Computed values

With PBEsol, we obtain for CaLaPt4 (space group Immm) an atomic volume of 21.7 Å3/atom. Calculations on Hg2Zn2Se3S (space group C2) with PBEsol yield a formation energy of -0.45 eV atom⁻¹. With PBEsol, we obtain for TaVW2 (space group Imm2) a D(E) averaged from about 0.2 eV below to about 0.2 eV above E_F of 0.770 states/eV per atom, a mean carrier speed at the Fermi energy of 5.011 10⁵ m/s, a Hill-averaged shear modulus G_H of 87.60 GPa, a polycrystalline Young's modulus (Hill) of 236.0 GPa, an orientationally averaged unscreened plasma frequency of 6.635 eV and a bulk resistivity × MFP, directional mean of 7.320 10⁻¹⁶ Ω m². With r2SCAN, we obtain for NaIrSe2 (space group R-3m) a calculated direct band gap of 1.177 eV. With LAK, we obtain for Cd4Te3O (space group P-43m) (remark: doubtful: it includes the strain energy of another functional's geometry) a ΔE_mix vs. F-43m CdTe and F-43m CdO of 130.8 meV atom⁻¹. With PBEsol0, we obtain for Na4AgCl5 (space group R-3m) (remark: without LO-TO splitting) a highest optical phonon frequency at Γ of 253 1/cm. Calculations on Hf2CuSn (space group P4/mmm) with r2SCAN yield a D(E) averaged from about 0.2 eV below to about 0.2 eV above E_F of 0.738 states/eV per atom, a mean carrier speed at the Fermi energy of 3.952 10⁵ m/s, an orientationally averaged unscreened plasma frequency of 4.582 eV, an ab-plane unscreened plasma frequency of 4.741 eV, a Drude ħω_p (c-axis component) of 4.246 eV and a bulk resistivity × MFP, directional mean of 11.29 10⁻¹⁶ Ω m². Calculations on La3Bi6SbAs2 (space group C2/m) (+1% biaxial strain in the (010) plane) with HISS+SOC yield a D(E) averaged from about 0.4 eV below to about 0.4 eV above E_F of 0.508 states/eV per atom.